DFT results

## CaNi4Sn (F-43m)
r2SCAN results
Fermi-level density of states: 0.81 per eV per atom

## orthorhombic CaMg<sub>5</sub>Rh<sub>6</sub> (#71)
r2SCAN results
maximum ρλ over the transport axes: 11.5 ×10⁻¹⁶ Ω m²

## monoclinic CaAsF<sub>5</sub> (#14)
r2SCAN shifted to the HSE06 gap results
E<sub>onset</sub> (direct absorption, α = 1/μm): 6.79 eV
theoretical optical absorption onset relative to E<sub>g</sub>: 0.11 eV
E<sub>onset</sub> (direct absorption, α = 10/μm): 6.90 eV
α at 589 nm (direct transitions only): 0.00 per μm
photovoltaic efficiency limit of a 0.5 μm film from direct optical transitions: 0.0 %

## monoclinic strontium triarsenide (#12)
r2SCAN+rVV10 results
incompressibility: 46 GPa

## tetragonal TiPt<sub>4</sub>Zn<sub>2</sub>Ga (#123)
r2SCAN results
mean net atomic charge of Ti from Bader analysis: 1.63 e
mean net atomic charge of Pt from Bader analysis: -0.92 e
mean net atomic charge of Zn from Bader analysis: 0.59 e
mean net atomic charge of Ga from Bader analysis: 0.86 e

## EuAg4In8 (I4/mmm)
r2SCAN results
electron occupation of the 5s subshell per indium atom: 1.2
band center ε_5s − E<sub>F</sub> of occupied In states: -5.56 eV
electron occupation of the 5p subshell per indium atom: 2.1
band center ε_5p − E<sub>F</sub> of occupied In states: -3.54 eV

## trigonal ordered InSe<sub>0.5</sub>S<sub>0.5</sub> (#156)
r2SCAN+rVV10 results
remark: elastically unstable
mass per unit volume: 4.39 g/cm³

## Rb2PtF4 (P4/mmm)
r2SCAN results
theoretical smallest direct gap: 2.71 eV
theoretical band gap including spin-orbit coupling: 2.49 eV

## tetragonal Pd<sub>4</sub>Cu<sub>5</sub>Au (#123)
r2SCAN results
free-carrier plasma frequency: 5.80 eV
root-mean-square Fermi velocity: 8.28 ×10⁵ m/s
product of electrical resistivity ρ and carrier mean free path λ: 12.7 ×10⁻¹⁶ Ω m²
minimum unscreened plasma frequency: 5.73 eV
Drude plasma energy (maximum over directions): 5.84 eV
ρ<sub>0λ</sub> along the best axis: 12.2 ×10⁻¹⁶ Ω m²

## monoclinic Ge<sub>2</sub>IrTe<sub>2</sub>Se<sub>2</sub> (#12)
r2SCAN+rVV10 results
mean net atomic charge of Ge from Bader analysis: 0.64 e
mean net atomic charge of Ir from Bader analysis: -0.53 e
mean net atomic charge of Te from Bader analysis: 0.14 e
mean net atomic charge of Se from Bader analysis: -0.52 e

## LaHf2Co9 (R-3m)
r2SCAN results
mass per unit volume: 10.2 g/cm³

## orthorhombic PbCuO<sub>2</sub>Cl (#63)
r2SCAN results
ΔE<sub>hull</sub>: 23 meV atom⁻¹
cohesive energy per atom: 3.77 eV atom⁻¹
mass per unit volume: 6.28 g/cm³
spin-orbit-corrected formation energy per atom: -0.961 eV atom⁻¹

## ThIrSb (F-43m)
r2SCAN+rVV10 results
splitting of the top two valence bands: 0.00 eV

## tetragonal InHfIrO<sub>6</sub> (#102)
r2SCAN results
electron occupation of the 5d subshell per iridium atom: 6.3
normalized first moment of the occupied Ir 5d projected density of states about the VBM: -4.04 eV
electron occupation of the 2p subshell per oxygen atom: 4.9
normalized first moment of the occupied O 2p projected density of states about the VBM: -3.48 eV

## hexagonal GdZnTl (#194)
r2SCAN results
average imaginary part of the interband relative permittivity (800–2500 nm): 26

## tetragonal CaPd<sub>2</sub>Zn<sub>4</sub> (#136)
r2SCAN results
interband ε<sub>2</sub> at 0.5 eV: 50
interband ε<sub>2</sub> at 0.75 eV: 20
interband ε<sub>2</sub> at 1 eV: 16
interband ε<sub>2</sub> at 1.25 eV: 15
interband ε<sub>2</sub> at 1.5 eV: 12
interband ε<sub>2</sub> at 2 eV: 14